YNiAl (P-62m) was studied in DFT-r2SCAN, where its magnetic moment per atom equals 0.00 μB per atom.
A H_i center in pyrochlore Cd2Ta2O7 was studied in r2SCAN, against HSE06's band edges, where its formation energy of interstitial H⁺ with the Fermi level at the valence band maximum (H2 gas reference) equals -2.25 eV.
Ca4Ti3O10 (Pbca) was studied in r2SCAN+U (on a learned potential's structures, which DFT didn't relax again where its forces were small, with any size correction from that potential's own relaxations), where its migration energy E_m of Cu_i along the easiest route equals 0.311 eV.
Within r2SCAN, against HSE06's band edges, an O_i center in MgSiAsP (I212121) is found to have an E_A − E_V of 1.42 eV and a deepest defect energy level (above the VBM or below the CBM, whichever is closer) of 0.47 eV.
Within DFT-r2SCAN, LaScGe3 (P63/mmc) is found to have a formation enthalpy of -0.79 eV per atom.
Mn8Si2B3 (Pmmn) was studied in DFT-r2SCAN, where its bulk elastic modulus equals 153 GPa.
Al7W8MoO32 (Cm) was studied in r2SCAN+U, where its V/N equals 10.2 Å3/atom.
Within r2SCAN+D4, a (11-20)-oriented surface of 3R-NbS2 (R3m) is found to have a specific surface energy of 1.33 J/m^2.
Hf24ZnGe16 (P4/m) (non-spin-polarized) was studied in DFT-r2SCAN, where its ρ equals 11.99 g/cm^3, its cohesive energy (E_coh) equals 5.98 eV per atom and its D(E_F) equals 0.498 per eV per atom.
WRu6Ga5 (Cmmm) was studied in DFT-r2SCAN, where its formation enthalpy equals -0.36 eV per atom.
C2/c clinoferrosilite (FeSiO3) was studied in r2SCAN+U, where its maximum local moment m_max equals 3.51 μ_B, its magnetization equals 0.00 T and its energy of the lowest non-ferromagnetic order relative to the ferromagnetic state equals -1 meV per magnetic atom.
Within r2SCAN+U, MgNiGa2Cr2O8 (C2) is found to have a shear modulus of 94 GPa and a Young's modulus of elasticity of 246 GPa.